Computed values

interstitial hydrogen near the interface of a HfO2/SiO2 stack on Si0.75Ge0.25(001) strained to the Si lattice, 1.0 Å into the Si0.75Ge0.25 from interface 1, the upper (001) face of Si0.75Ge0.25 against SiO2, bonded to 2 Si at charge +1, bonded to 1 Si at charge -1, Fermi level at the VBM of Si0.75Ge0.25, against H2 molecules | r2SCAN meta-GGA (remark: one site in one model; probably a metastable form; not checked against measurements) | formation energy for a defect charge of 0 1.55 eV
SiH2SiH2/TiSi2(021) adsorption system (C49 phase, Si outermost layer, axes ordered a < c < b) | r2SCAN+rVV10//rev-vdW-DF2 (remark: the same calculation in rev-vdW-DF2 missed its lab check) | energy of formation from SiH4(g) and H2(g) -1.74 eV
CH3NCHC(CH2)O* on the Ni-terminated δ-Ni2Si(100) surface (axes b < a < c) | rev-vdW-DF2 (remark: this method missed its lab check) | energy of formation from CH4(g), H2O(g), NH3(g) and H2(g) 3.72 eV
interstitial chlorine in amorphous indium zinc oxide (In:Zn = 1:5), three-coordinate chloride site when q = -1, r(Zn–Cl) = 2.35, 2.52 and 2.61 Å, EC − EF = 0, ½Cl2 reference state | HSE06 (relaxed in HSE06) (remark: a learned potential made the glass; not checked against measurements; one site in one model) | energy of formation for charge state -1 -0.55 eV
H atom adsorbed on Ir(111) at a B precoverage of 23.6 nm⁻², supercell area of 1.61 nm² | optB88-vdW//rev-vdW-DF2 (remark: the same calculation in rev-vdW-DF2 missed its lab check on clean surfaces; the search may have missed a lower arrangement of the layer) | H2(g)-referenced formation energy -0.69 eV
Co(tmeda) adsorbed on Al/Co-terminated CoAl(110), tmeda: tetramethylethylenediamine | optB88-vdW//rev-vdW-DF2 (remark: the same calculation in rev-vdW-DF2 missed its lab check) | ΔE_form (ref. Co(s), CH4(g), NH3(g), H2(g)) 4.30 eV
cyclo[CH(SiH)CHCHCHCH] adsorbed on Si-terminated tetragonal MoSi2(112) | optB88-vdW//rev-vdW-DF2 (remark: the same calculation in rev-vdW-DF2 missed its lab check; the surface itself rearranges) | formation energy referenced to gas-phase SiH4, CH4 and H2 4.48 eV
N on O's site in amorphous In-Ga-Zn oxide (In:Ga:Zn = 1:4:1), at an O site originally bonded to Ga at 1.88 Å, Ga at 1.89 Å, Ga at 2.00 Å, Fermi level at the conduction band minimum, against ½N2 and ½O2 | HSE06 hybrid DFT (remark: a learned potential made the glass; not checked against measurements, and a related check on crystals missed; a single hole may be bound too weakly; one site in one model; may include the glass's own relaxation) | energy of formation for charge state 0 5.00 eV
missing oxygen atom in amorphous In-Ga oxide with an In-to-Ga atomic ratio of 3:1, site-averaged, Fermi level at the conduction band minimum (n-type limit), ½O2 reference | r2SCAN meta-GGA (remark: a learned potential made the glass; not checked against measurements) | energy of formation for charge state +2 2.49 eV
CH3C(O)CHC(O)CO on Cu(111) | RPBE//rev-vdW-DF2 (remark: the same calculation in rev-vdW-DF2 missed its lab check) | formation energy referenced to gas-phase CH4, H2O and H2 9.69 eV
CH3CO on Mo(111) | optB88-vdW//rev-vdW-DF2 (remark: the same calculation in rev-vdW-DF2 missed its lab check) | formation energy referenced to gas-phase CH4, H2O and H2 1.04 eV
one added water molecule (whole or as two hydroxyls) in amorphous In-Zn oxide (In:Zn = 1:1), at a site beside a void where it rests at charge 0 as two hydroxyls, with O bonded to Zn at 1.99 Å, Zn at 2.12 Å, Zn at 2.47 Å, and O bonded to Zn at 2.02 Å, In at 2.22 Å, Zn at 2.36 Å, Fermi level at the conduction band minimum, against water vapour | HSE06 hybrid DFT (remark: a learned potential made the glass; not checked against measurements, and a related check on crystals missed; without dispersion; one site in one model) | energy of formation for charge state 0 -0.58 eV
interstitial H near the interface between nitrided SiO2 and the polar faces of 4H-SiC, 1.5 Å into the amorphous SiO2 from interface 1, the Si face, (0001), of 4H-SiC against nitrided SiO2, bonded to 1 C at charge +2, bonded to 1 C at charge -1, Fermi level at the VBM of 4H-SiC, against H2 molecules | r2SCAN meta-GGA (remark: one site in one model; includes a wider rearrangement of the stack; not checked against measurements) | formation energy for a defect charge of +2 -1.40 eV | formation energy for a defect charge of 0 -1.02 eV | formation energy for a defect charge of -1 1.38 eV
Rh(CH3C(CH2)CH3)Cl2 on the mixed Al/Rh termination of RhAl(110) | r2SCAN+rVV10//rev-vdW-DF2 (remark: the same calculation in rev-vdW-DF2 missed its lab check; some starts fell apart, so it may be short-lived) | ΔE_form (ref. Rh(s), CH4(g), HCl(g), H2(g)) 0.95 eV
Ru(acac)2(CO) adsorbed on Ru/Si-terminated CsCl-type RuSi(110), acac: acetylacetonate | r2SCAN+rVV10//rev-vdW-DF2 (remark: the same calculation in rev-vdW-DF2 missed its lab check) | ΔE_form (ref. Ru(s), CH4(g), H2O(g), H2(g)) 12.28 eV
F on O's site in amorphous InGaZnO4 (cooled at 3 K/ps), at an O site originally bonded to Ga at 1.82 Å, Zn at 1.91 Å, In at 2.07 Å, Fermi level at the conduction band minimum, against ½F2 and ½O2 | HISS (remark: a learned potential made the glass; not checked against measurements; one site in one model; the ion has left its site, so it's more like an interstitial near a neutral vacancy; includes a lasting rearrangement of the glass) | energy of formation for charge state -1 0.62 eV